Computed values

At the DFT (r2SCAN) level, Ba<sub>4</sub>Mg<sub>3</sub>Ag (110) (space group P4/mmm, no. 123) (8.9 Å thick film) shows an average nearest-neighbour interatomic distance of 3.584 angstrom, a distance between the top and bottom atomic planes of the slab of 6.251 angstrom and a shortest interatomic distance of 3.364 angstrom.